amorphous InGaZnO4 of low density (4.75 g/cm³), O atom (neighbours Zn at 1.96 Å (which has 3 O), Zn at 2.03 Å (4 O), In at 2.18 Å (6 O), In at 2.37 Å (4 O); 3.49 Å from the defect) at an O vacancy (charge +1; the missing O was bonded to 3 In; nearest metals In at 2.0 Å, In at 2.3 Å, In at 2.4 Å, Ga at 3.3 Å and Ga at 3.7 Å) / LAK on r2SCAN geometries (remark: not checked against measurements; a learned potential made the glass; this form is never the stable one in HSE06) / isotropic ¹⁷O hyperfine coupling: -65.7 MHz / principal ¹⁷O hyperfine value (smallest in size): -52.4 MHz / principal ¹⁷O hyperfine value (middle in size): -52.9 MHz / principal ¹⁷O hyperfine value (largest in size): -91.8 MHz
amorphous gallium zinc oxide with an atomic Ga:Zn ratio of 5:1, O atom (neighbours Ga at 1.90 Å (which has 6 O), Ga at 1.93 Å (5 O), Ga at 2.10 Å (6 O), Zn at 2.13 Å (4 O); 2.58 Å from the defect) at interstitial H (charge 0; as H on metal; nearest metals Zn at 1.8 Å, Zn at 2.3 Å, Ga at 2.5 Å, Ga at 2.9 Å and Ga at 3.1 Å) / LAK on r2SCAN geometries (remark: a learned potential made the glass; this form is never the stable one in HSE06) / isotropic ¹⁷O hyperfine coupling: -20.1 MHz / principal ¹⁷O hyperfine value (smallest in size): -9.0 MHz / principal ¹⁷O hyperfine value (middle in size): -9.3 MHz / principal ¹⁷O hyperfine value (largest in size): -42.1 MHz
amorphous indium zinc oxide with an atomic In:Zn ratio of 1:2, O atom (neighbours Zn at 2.07 Å (which has 4 O), In at 2.09 Å (4 O), In at 2.13 Å (5 O), In at 2.64 Å (5 O); 2.39 Å from the defect) at an O vacancy (charge +1; the missing O was bonded to 2 In and 1 Zn; nearest metals Zn at 1.7 Å, In at 1.8 Å, In at 2.3 Å, In at 3.3 Å and Zn at 3.6 Å) / r2SCAN (remark: not checked against measurements; a learned potential made the glass; this form is never the stable one in HSE06) / isotropic ¹⁷O hyperfine coupling: -41.2 MHz / principal ¹⁷O hyperfine value (smallest in size): -31.5 MHz / principal ¹⁷O hyperfine value (middle in size): -32.3 MHz / principal ¹⁷O hyperfine value (largest in size): -59.8 MHz
amorphous gallium zinc oxide with an atomic Ga:Zn ratio of 1:2, O atom (neighbours Zn at 1.91 Å (which has 3 O), Zn at 1.93 Å (4 O), Zn at 1.98 Å (4 O), Zn at 2.02 Å (4 O); 3.24 Å from the defect) at an O vacancy (charge +1; the missing O was bonded to 4 Zn; nearest metals Zn at 1.8 Å, Zn at 2.0 Å, Zn at 2.1 Å, Ga at 2.9 Å and Zn at 3.0 Å) / HSE06 on r2SCAN geometries (remark: not checked against measurements; a learned potential made the glass; this form is never the stable one in HSE06) / isotropic ¹⁷O hyperfine coupling: -19.8 MHz / principal ¹⁷O hyperfine value (smallest in size): -12.7 MHz / principal ¹⁷O hyperfine value (middle in size): -12.8 MHz / principal ¹⁷O hyperfine value (largest in size): -34.0 MHz
amorphous phase of In-Ga-Zn-O with 2:1:1 cation stoichiometry, O atom (neighbours Ga at 2.02 Å (which has 6 O), In at 2.14 Å (4 O), In at 2.27 Å (5 O), In at 2.32 Å (4 O); 2.91 Å from the defect) at an O vacancy (charge +1; the missing O was bonded to 4 In; nearest metals In at 1.9 Å, In at 2.3 Å, In at 2.5 Å, In at 2.7 Å and In at 3.6 Å) / LAK on r2SCAN geometries (remark: not checked against measurements; a learned potential made the glass; this form is never the stable one in HSE06) / isotropic ¹⁷O hyperfine coupling: -38.5 MHz / principal ¹⁷O hyperfine value (smallest in size): -30.2 MHz / principal ¹⁷O hyperfine value (middle in size): -30.3 MHz / principal ¹⁷O hyperfine value (largest in size): -55.0 MHz
amorphous gallium zinc oxide with an atomic Ga:Zn ratio of 1:1, O atom (neighbours Ga at 1.85 Å (which has 4 O), Ga at 1.86 Å (3 O), Zn at 2.00 Å (5 O); 3.38 Å from the defect) at an O vacancy (charge +1; the missing O was bonded to 2 Ga and 2 Zn; nearest metals Zn at 1.9 Å, Ga at 2.0 Å, Ga at 2.5 Å, Zn at 2.6 Å and Zn at 3.1 Å) / LAK on r2SCAN geometries (remark: not checked against measurements; a learned potential made the glass; this form is never the stable one in HSE06) / isotropic ¹⁷O hyperfine coupling: -30.2 MHz / principal ¹⁷O hyperfine value (smallest in size): -20.0 MHz / principal ¹⁷O hyperfine value (middle in size): -20.2 MHz / principal ¹⁷O hyperfine value (largest in size): -50.4 MHz
amorphous In-Ga-Zn oxide (In:Ga:Zn = 5:1:3), O atom (neighbours Ga at 1.86 Å (which has 4 O), In at 2.09 Å (4 O), In at 2.37 Å (6 O), In at 2.43 Å (6 O); 3.34 Å from the defect) at an O vacancy (charge +1; the missing O was bonded to 4 In; nearest metals In at 2.0 Å, In at 2.4 Å, In at 2.6 Å, In at 2.6 Å and Zn at 3.3 Å) / r2SCAN (remark: not checked against measurements; a learned potential made the glass; it may ionize in a larger cell) / isotropic ¹⁷O hyperfine coupling: -58.3 MHz / principal ¹⁷O hyperfine value (smallest in size): -47.0 MHz / principal ¹⁷O hyperfine value (middle in size): -47.2 MHz / principal ¹⁷O hyperfine value (largest in size): -80.8 MHz
amorphous indium gallium oxide with an atomic In:Ga ratio of 1:2, O atom (neighbours Ga at 1.84 Å (which has 3 O), Ga at 1.89 Å (5 O), Ga at 1.90 Å (4 O); 2.74 Å from the defect) at an O vacancy (charge +1; the missing O was bonded to 2 In and 2 Ga; nearest metals Ga at 1.8 Å, In at 2.1 Å, In at 2.2 Å, Ga at 2.5 Å and Ga at 3.8 Å) / HSE06 on r2SCAN geometries (remark: not checked against measurements; a learned potential made the glass; this form is never the stable one in HSE06) / isotropic ¹⁷O hyperfine coupling: -56.7 MHz / principal ¹⁷O hyperfine value (smallest in size): -45.8 MHz / principal ¹⁷O hyperfine value (middle in size): -46.2 MHz / principal ¹⁷O hyperfine value (largest in size): -78.1 MHz
amorphous In-Ga-Zn oxide (In:Ga:Zn = 1:1:2), O atom (neighbours Ga at 1.81 Å (which has 3 O), Zn at 1.99 Å (4 O), Zn at 2.11 Å (4 O), In at 2.30 Å (6 O); 3.06 Å from the defect) at an O vacancy (charge +1; the missing O was bonded to 1 In and 2 Ga; nearest metals Ga at 1.8 Å, Ga at 1.8 Å, In at 2.3 Å, Zn at 3.1 Å and Ga at 3.4 Å) / HSE06 on r2SCAN geometries (remark: not checked against measurements; a learned potential made the glass; this form is never the stable one in HSE06) / isotropic ¹⁷O hyperfine coupling: -24.2 MHz / principal ¹⁷O hyperfine value (smallest in size): -15.4 MHz / principal ¹⁷O hyperfine value (middle in size): -15.5 MHz / principal ¹⁷O hyperfine value (largest in size): -41.7 MHz
amorphous indium zinc oxide with an atomic In:Zn ratio of 1:3, O atom (neighbours Zn at 1.88 Å (which has 3 O), In at 2.13 Å (5 O), In at 2.26 Å (6 O), In at 2.41 Å (5 O); 2.52 Å from the defect) at an O vacancy (charge +1; the missing O was bonded to 2 In and 2 Zn; nearest metals Zn at 1.8 Å, In at 2.1 Å, Zn at 2.2 Å, In at 2.9 Å and Zn at 3.0 Å) / HSE06 on r2SCAN geometries (remark: not checked against measurements; a learned potential made the glass; it may ionize in a larger cell; this form is never the stable one in HSE06) / isotropic ¹⁷O hyperfine coupling: -54.7 MHz / principal ¹⁷O hyperfine value (smallest in size): -44.9 MHz / principal ¹⁷O hyperfine value (middle in size): -45.4 MHz / principal ¹⁷O hyperfine value (largest in size): -73.9 MHz
amorphous phase of In-Ga-Zn-O with 1:3:6 cation stoichiometry, O atom (neighbours Ga at 1.85 Å (which has 4 O), Zn at 1.93 Å (4 O), Zn at 1.98 Å (4 O); H at 2.18 Å; 2.18 Å from the defect) at interstitial H (charge 0; as H on metal; nearest metals Zn at 1.8 Å, Zn at 1.8 Å, Ga at 2.9 Å, Ga at 2.9 Å and Zn at 3.2 Å) / r2SCAN (remark: a learned potential made the glass; the structure isn't a minimum in HSE06; this form is never the stable one in HSE06) / isotropic ¹⁷O hyperfine coupling: -52.0 MHz / principal ¹⁷O hyperfine value (smallest in size): -17.0 MHz / principal ¹⁷O hyperfine value (middle in size): -17.0 MHz / principal ¹⁷O hyperfine value (largest in size): -121 MHz
amorphous phase of In-Ga-Zn-O with 10:1:1 cation stoichiometry, O atom (neighbours In at 2.16 Å (which has 5 O), In at 2.17 Å (4 O), In at 2.20 Å (5 O), In at 2.28 Å (6 O); 2.92 Å from the defect) at an O vacancy (charge +1; the missing O was bonded to 3 In; nearest metals In at 2.0 Å, In at 2.2 Å, In at 2.3 Å, In at 3.1 Å and In at 3.6 Å) / LAK on r2SCAN geometries (remark: not checked against measurements; a learned potential made the glass; it may ionize in a larger cell; this form is never the stable one in HSE06) / isotropic ¹⁷O hyperfine coupling: -61.4 MHz / principal ¹⁷O hyperfine value (smallest in size): -52.6 MHz / principal ¹⁷O hyperfine value (middle in size): -52.7 MHz / principal ¹⁷O hyperfine value (largest in size): -78.9 MHz
amorphous indium gallium oxide with an atomic In:Ga ratio of 1:1, O atom (neighbours Ga at 1.83 Å (which has 3 O), In at 2.15 Å (5 O), In at 2.20 Å (6 O); 2.89 Å from the defect) at an O vacancy (charge +1; the missing O was bonded to 3 Ga; nearest metals Ga at 1.9 Å, Ga at 2.2 Å, Ga at 2.2 Å, Ga at 3.3 Å and In at 3.3 Å) / HSE06 on r2SCAN geometries (remark: not checked against measurements; a learned potential made the glass; it may ionize in a larger cell; this form is never the stable one in HSE06) / isotropic ¹⁷O hyperfine coupling: -55.8 MHz / principal ¹⁷O hyperfine value (smallest in size): -47.6 MHz / principal ¹⁷O hyperfine value (middle in size): -48.2 MHz / principal ¹⁷O hyperfine value (largest in size): -71.6 MHz
amorphous indium zinc oxide with an atomic In:Zn ratio of 1:1, O atom (neighbours Zn at 2.03 Å (which has 4 O), In at 2.17 Å (5 O), In at 2.31 Å (4 O), In at 2.49 Å (5 O); 3.02 Å from the defect) at an O vacancy (charge +1; the missing O was bonded to 2 In and 1 Zn; nearest metals In at 2.0 Å, Zn at 2.1 Å, In at 2.3 Å, In at 3.1 Å and Zn at 3.8 Å) / LAK on r2SCAN geometries (remark: not checked against measurements; a learned potential made the glass; it may ionize in a larger cell; this form is never the stable one in HSE06) / isotropic ¹⁷O hyperfine coupling: -64.9 MHz / principal ¹⁷O hyperfine value (smallest in size): -54.4 MHz / principal ¹⁷O hyperfine value (middle in size): -54.5 MHz / principal ¹⁷O hyperfine value (largest in size): -85.8 MHz
amorphous phase of In-Ga-Zn-O with 3:1:2 cation stoichiometry, O atom (neighbours Zn at 2.04 Å (which has 5 O), Zn at 2.08 Å (5 O), In at 2.13 Å (4 O), In at 2.18 Å (6 O); 2.88 Å from the defect) at an O vacancy (charge +1; the missing O was bonded to 3 In; nearest metals In at 2.1 Å, In at 2.3 Å, In at 3.0 Å, Zn at 3.4 Å and Zn at 3.4 Å) / HSE06 on r2SCAN geometries (remark: not checked against measurements; a learned potential made the glass; it may ionize in a larger cell; this form is never the stable one in HSE06) / isotropic ¹⁷O hyperfine coupling: -47.5 MHz / principal ¹⁷O hyperfine value (smallest in size): -39.0 MHz / principal ¹⁷O hyperfine value (middle in size): -39.3 MHz / principal ¹⁷O hyperfine value (largest in size): -64.3 MHz
amorphous In-Zn oxide (In:Zn = 2:1), O atom (neighbours Zn at 1.97 Å (which has 4 O), Zn at 2.03 Å (5 O), In at 2.16 Å (6 O), In at 2.17 Å (6 O); 2.36 Å from the defect) at interstitial H (charge 0; as H on metal; nearest metals Zn at 1.8 Å, Zn at 1.9 Å, Zn at 2.4 Å, In at 2.6 Å and In at 2.9 Å) / r2SCAN (remark: a learned potential made the glass; the structure isn't a minimum in HSE06; this form is never the stable one in HSE06) / isotropic ¹⁷O hyperfine coupling: -23.2 MHz / principal ¹⁷O hyperfine value (smallest in size): -9.7 MHz / principal ¹⁷O hyperfine value (middle in size): -9.8 MHz / principal ¹⁷O hyperfine value (largest in size): -49.9 MHz
amorphous In-Ga oxide (In:Ga = 3:1), O atom (neighbours Ga at 1.92 Å (which has 4 O), Ga at 1.92 Å (3 O), In at 2.39 Å (7 O), In at 2.44 Å (6 O); 3.07 Å from the defect) at an O vacancy (charge +1; the missing O was bonded to 2 In and 1 Ga; nearest metals Ga at 1.8 Å, In at 2.5 Å, In at 2.6 Å, Ga at 2.9 Å and In at 3.6 Å) / r2SCAN (remark: not checked against measurements; a learned potential made the glass; it may ionize in a larger cell; this form is never the stable one in HSE06) / isotropic ¹⁷O hyperfine coupling: -44.6 MHz / principal ¹⁷O hyperfine value (smallest in size): -34.4 MHz / principal ¹⁷O hyperfine value (middle in size): -34.5 MHz / principal ¹⁷O hyperfine value (largest in size): -65.0 MHz
amorphous In-Ga-Zn oxide (In:Ga:Zn = 4:1:1), O atom (neighbours Zn at 2.08 Å (which has 4 O), In at 2.11 Å (6 O), In at 2.16 Å (5 O), Zn at 2.38 Å (5 O); 2.33 Å from the defect) at interstitial H (charge 0; as H on metal; nearest metals Zn at 1.7 Å, In at 2.5 Å, In at 2.7 Å, Zn at 2.9 Å and In at 3.1 Å) / LAK on r2SCAN geometries (remark: a learned potential made the glass; the structure isn't a minimum in HSE06; this form is never the stable one in HSE06) / isotropic ¹⁷O hyperfine coupling: -50.0 MHz / principal ¹⁷O hyperfine value (smallest in size): -23.0 MHz / principal ¹⁷O hyperfine value (middle in size): -23.0 MHz / principal ¹⁷O hyperfine value (largest in size): -104 MHz
amorphous phase of In-Ga-Zn-O with 1:1:4 cation stoichiometry, O atom (neighbours Zn at 1.99 Å (which has 3 O), In at 2.16 Å (5 O), Zn at 2.16 Å (4 O), In at 2.39 Å (6 O); 2.31 Å from the defect) at an O vacancy holding two H (charge +1; as two H on metals; the missing O was bonded to 2 In and 2 Zn; nearest metals Zn at 2.0 Å, In at 2.0 Å, Zn at 2.2 Å, In at 2.9 Å and Ga at 3.0 Å) / r2SCAN (remark: a learned potential made the glass; the structure isn't a minimum in HSE06; this form is never the stable one in HSE06) / isotropic ¹⁷O hyperfine coupling: -60.0 MHz / principal ¹⁷O hyperfine value (smallest in size): -31.0 MHz / principal ¹⁷O hyperfine value (middle in size): -32.0 MHz / principal ¹⁷O hyperfine value (largest in size): -116 MHz
amorphous gallium zinc oxide with an atomic Ga:Zn ratio of 2:1, O atom (neighbours Ga at 1.82 Å (which has 4 O), Ga at 1.84 Å (3 O), Zn at 2.03 Å (4 O); 3.14 Å from the defect) at an O vacancy holding one H (charge 0; as H on metal; the missing O was bonded to 3 Ga; nearest metals Ga at 1.6 Å, Ga at 1.9 Å, Ga at 2.1 Å, Ga at 3.6 Å and Ga at 3.6 Å) / r2SCAN (remark: not checked against measurements; a learned potential made the glass; this form is never the stable one in HSE06) / isotropic ¹⁷O hyperfine coupling: -29.0 MHz / principal ¹⁷O hyperfine value (smallest in size): -19.1 MHz / principal ¹⁷O hyperfine value (middle in size): -19.5 MHz / principal ¹⁷O hyperfine value (largest in size): -48.3 MHz
amorphous gallium zinc oxide with an atomic Ga:Zn ratio of 1:5, O atom (neighbours Zn at 1.96 Å (which has 3 O), Zn at 2.01 Å (3 O), Zn at 2.03 Å (4 O), Zn at 2.20 Å (4 O); 2.89 Å from the defect) at an O vacancy (charge +1; the missing O was bonded to 4 Zn; nearest metals Zn at 1.6 Å, Zn at 2.1 Å, Zn at 2.7 Å, Zn at 2.7 Å and Ga at 3.2 Å) / r2SCAN (remark: not checked against measurements; a learned potential made the glass; this form is never the stable one in HSE06) / isotropic ¹⁷O hyperfine coupling: -67.7 MHz / principal ¹⁷O hyperfine value (smallest in size): -57.7 MHz / principal ¹⁷O hyperfine value (middle in size): -58.0 MHz / principal ¹⁷O hyperfine value (largest in size): -87.4 MHz
non-crystalline Ga₂O₃, O atom (neighbours Ga at 1.87 Å (which has 4 O), Ga at 1.92 Å (5 O), Ga at 1.99 Å (6 O); 2.27 Å from the defect) at an O vacancy holding one H (charge 0; as H on metal; the missing O was bonded to 4 Ga; nearest metals Ga at 1.6 Å, Ga at 2.0 Å, Ga at 2.2 Å, Ga at 2.2 Å and Ga at 3.3 Å) / HSE06 on r2SCAN geometries (remark: not checked against measurements; a learned potential made the glass; it may ionize in a larger cell; this form is never the stable one in HSE06) / isotropic ¹⁷O hyperfine coupling: -38.5 MHz / principal ¹⁷O hyperfine value (smallest in size): -29.6 MHz / principal ¹⁷O hyperfine value (middle in size): -30.1 MHz / principal ¹⁷O hyperfine value (largest in size): -55.9 MHz
amorphous indium zinc oxide with an atomic In:Zn ratio of 1:5, O atom (neighbours Zn at 1.99 Å (which has 3 O), Zn at 2.12 Å (5 O), Zn at 2.15 Å (4 O), Zn at 2.21 Å (4 O), In at 2.25 Å (6 O); 2.54 Å from the defect) at an O vacancy (charge +1; the missing O was bonded to 4 Zn; nearest metals Zn at 1.8 Å, Zn at 1.9 Å, Zn at 2.0 Å, Zn at 2.5 Å and Zn at 3.2 Å) / r2SCAN (remark: not checked against measurements; a learned potential made the glass; this form is never the stable one in HSE06) / isotropic ¹⁷O hyperfine coupling: -23.7 MHz / principal ¹⁷O hyperfine value (smallest in size): -16.6 MHz / principal ¹⁷O hyperfine value (middle in size): -16.8 MHz / principal ¹⁷O hyperfine value (largest in size): -37.7 MHz
amorphous In-Ga-Zn oxide (In:Ga:Zn = 3:2:1), O atom (neighbours Ga at 1.80 Å (which has 4 O), Ga at 1.84 Å (3 O), Zn at 1.97 Å (4 O); 3.05 Å from the defect) at an O vacancy (charge +1; the missing O was bonded to 1 In, 1 Ga and 1 Zn; nearest metals Ga at 1.9 Å, Zn at 2.5 Å, In at 2.6 Å, In at 3.1 Å and Ga at 3.4 Å) / HSE06 on r2SCAN geometries (remark: not checked against measurements; a learned potential made the glass; it may ionize in a larger cell; this form is never the stable one in HSE06) / isotropic ¹⁷O hyperfine coupling: -44.8 MHz / principal ¹⁷O hyperfine value (smallest in size): -36.3 MHz / principal ¹⁷O hyperfine value (middle in size): -36.8 MHz / principal ¹⁷O hyperfine value (largest in size): -61.2 MHz